* amorphous InGaZnO4 bearing 6.9 OH groups per square nanometer, O atom (in HOZn; bonded to H and Zn, and to Zn of the surface) of the adsorbed product of the step O-ZnEt* + H2O → O-Zn(OH)* + C2H6 (earlier: ZnEt2 binds at O-H and loses Et as C2H6), adsorbate coverage of 0.86 per nm²: r²SCAN+rVV10 (remark: one small patch, and a learned potential made the glass; the surface is metastable, as it has a lower form; the product may have lower forms) internuclear distance of the oxygen-hydrogen bond 0.96 angstrom, internuclear distance of the oxygen-zinc bond 1.91 angstrom, adsorbate–surface O–Zn bond length 2.02 angstrom, height above the topmost non-hydrogen atom of the adsorbate-free surface 0.5 angstrom
* methylated amorphous SiO2 as a model for SiOCH, with 2.8 Si–CH3 nm⁻² and 1.4 OH nm⁻², tricarbonyl(trimethylenemethane)ruthenium adsorbed on a full inhibitor layer of benzoic acid (bound by PhCOOH + OH* → C7H5O2* + H2O; 0.7 per nm²), lateral cell area 1.45 nm², under 10 Pa of gas: transition-state theory on rev-vdW-DF2//r²SCAN+rVV10 (remark: not checked against measurements; one patch of a glass that a learned potential made; the slab may have a lower form; with estimated vibrations) common logarithm of the fraction of sites occupied by the intact molecule at equilibrium at 250 °C, disregarding reactions -9.2